Y₆NSe₃S₂ (C2/m, No. 12); DFT-r2SCAN; product of resistivity and electron mean free path along the least favourable axis 46.1 ×10⁻¹⁶ Ω m²
SrHfTaIr₂ (I-4m2, No. 119); DFT-r2SCAN; product of resistivity and electron mean free path along the least favourable axis 22.5 ×10⁻¹⁶ Ω m²
Gd3Ag3Ge2Si (P-62m); DFT-r2SCAN; product of resistivity and electron mean free path along the least favourable axis 303 ×10⁻¹⁶ Ω m²
ordered Sc₃In₀.₇₅Al₀.₂₅ (P4/mmm, No. 123); DFT-r2SCAN; product of resistivity and electron mean free path along the least favourable axis 29.4 ×10⁻¹⁶ Ω m²; degree of transport spin polarisation 29 %
Y₄Pd₃Ag (Pmm2, No. 25); DFT-r2SCAN; product of resistivity and electron mean free path along the least favourable axis 28.1 ×10⁻¹⁶ Ω m²
Sr₂CuRuO₆ (I4/m, No. 87); r2SCAN+U; product of resistivity and electron mean free path along the least favourable axis 39.0 ×10⁻¹⁶ Ω m²; degree of transport spin polarisation 100 %
Y₃SnS₂ (Immm, No. 71); DFT-r2SCAN; product of resistivity and electron mean free path along the least favourable axis 27.0 ×10⁻¹⁶ Ω m²
Mg₁₂RhIn₃ (P4/mmm, No. 123); DFT-r2SCAN; product of resistivity and electron mean free path along the least favourable axis 14.5 ×10⁻¹⁶ Ω m²
Ca₃Au₇Sn₃ (P6₃/m, No. 176); DFT-r2SCAN; product of resistivity and electron mean free path along the least favourable axis 25.0 ×10⁻¹⁶ Ω m²
Sc2HfRu3Si3 (Amm2); DFT-r2SCAN; product of resistivity and electron mean free path along the least favourable axis 91.4 ×10⁻¹⁶ Ω m²; degree of transport spin polarisation 17 %
LaMg10Pd2 (Fmmm); DFT-r2SCAN; product of resistivity and electron mean free path along the least favourable axis 20.6 ×10⁻¹⁶ Ω m²
Ca₂CuIn₃ (Pmm2, No. 25); DFT-r2SCAN; product of resistivity and electron mean free path along the least favourable axis 33.4 ×10⁻¹⁶ Ω m²
Mn₄Pd₅Cu (Pmmm, No. 47); DFT-r2SCAN; product of resistivity and electron mean free path along the least favourable axis 41.3 ×10⁻¹⁶ Ω m²
Y₂CoSi₃ (P6/mmm, No. 191); DFT-r2SCAN; product of resistivity and electron mean free path along the least favourable axis 23.5 ×10⁻¹⁶ Ω m²
V₃Ru₄Si (R-3m, No. 166); DFT-r2SCAN; product of resistivity and electron mean free path along the least favourable axis 30.4 ×10⁻¹⁶ Ω m²; degree of transport spin polarisation 39 %
MnPd₅Cu₆ (Immm, No. 71); DFT-r2SCAN; product of resistivity and electron mean free path along the least favourable axis 14.6 ×10⁻¹⁶ Ω m²